Calculated properties

formula; space group; functional; smallest direct bandgap in single-shot GW (G₀W₀) with spin–orbit effects [eV]; lowest direct bandgap relative to the fundamental bandgap (one-shot GW with spin-orbit interaction) [eV]
kalsilite KAlSiO4; No. 159; G0W0 from r2SCAN; 8.03; 0.00
MgTe; F-43m; G0W0 from r2SCAN (with r2SCAN's spin-orbit coupling added); 3.92; 0.00
Ca2V2O7; P-1; G0W0 from r2SCAN; 5.80; 0.00
HgGa4As4S; No. 160; G0W0 from r2SCAN (with r2SCAN's spin-orbit coupling added); 1.08; 0.00
Ge7Si9; No. 1; G0W0 from r2SCAN (with r2SCAN's spin-orbit coupling added); 1.33; 0.17
hafnium carbodiimide; No. 60; G0W0 from r2SCAN (with r2SCAN's spin-orbit coupling added); 4.65; 0.00
CdZn4Se5; I-4m2; G0W0 from r2SCAN (with r2SCAN's spin-orbit coupling added); 2.27; 0.00
Ag2CdSiSe4; No. 82; G0W0 from r2SCAN (with r2SCAN's spin-orbit coupling added); 1.86; 0.03
Ga2GeTe; No. 122; G0W0 from r2SCAN (with r2SCAN's spin-orbit coupling added); 0.90; 0.00
cubic perovskite barium metasilicate; -; G0W0 from r2SCAN (with r2SCAN's spin-orbit coupling added); 3.89; 0.00
ZrSnS3; No. 62; G0W0 from r2SCAN (with r2SCAN's spin-orbit coupling added); 1.54; 0.00
Al3BN4; No. 8; G0W0 from r2SCAN; 5.98; 0.00
Mg4Nb2O9; P-3c1; G0W0 from r2SCAN (with r2SCAN's spin-orbit coupling added); 6.07; 0.00
Mg2CdS3; Fdd2; G0W0 from r2SCAN (with r2SCAN's spin-orbit coupling added); 4.27; 0.00
Sb2AsSe2; No. 12; G0W0 from r2SCAN (with r2SCAN's spin-orbit coupling added); 0.51; 0.15
InAsSe; Pnma; G0W0 from r2SCAN (with r2SCAN's spin-orbit coupling added); 1.45; 0.02
Ca3Bi2Te6; R-3m; G0W0 from r2SCAN (with r2SCAN's spin-orbit coupling added); 0.79; 0.00
RbNaTa2O6; P4/mmm; G0W0 from r2SCAN (with r2SCAN's spin-orbit coupling added); 4.10; 0.31
Li2Sn2Se3; No. 15; G0W0 from r2SCAN (with r2SCAN's spin-orbit coupling added); 1.79; 0.63
SiNCl; No. 29; G0W0 from r2SCAN; 8.27; 0.00
AgZn2AlTe4; No. 121; G0W0 from r2SCAN (with r2SCAN's spin-orbit coupling added); 2.12; 0.00
Cd5Te4Se; No. 156; G0W0 from r2SCAN (with r2SCAN's spin-orbit coupling added); 1.10; 0.00
Al5As3S3; No. 8; G0W0 from r2SCAN (with r2SCAN's spin-orbit coupling added); 3.16; 0.33
ZnGaON; Pmc21; G0W0 from r2SCAN (with r2SCAN's spin-orbit coupling added); 2.15; 0.04
defect chalcopyrite CdGa2Te4; I-4; G0W0 from r2SCAN (with r2SCAN's spin-orbit coupling added); 1.91; 0.00
SiPN3; No. 4; G0W0 from r2SCAN; 6.84; 0.11
CaPbTi2O6; No. 38; G0W0 from r2SCAN (with r2SCAN's spin-orbit coupling added); 4.29; 0.01
Ca4Nb2O9; No. 165; G0W0 from r2SCAN (with r2SCAN's spin-orbit coupling added); 6.37; 0.00
LiLuTeS; No. 156; G0W0 from r2SCAN (with r2SCAN's spin-orbit coupling added); 3.94; 1.08
Sr2Ti3O8; No. 12; G0W0 from r2SCAN (with r2SCAN's spin-orbit coupling added); 3.91; 0.24
CdZnGe2P4; No. 82; G0W0 from r2SCAN (with r2SCAN's spin-orbit coupling added); 1.88; 0.01
PZT 60/40; No. 8; G0W0 from r2SCAN (with r2SCAN's spin-orbit coupling added); 4.01; 0.00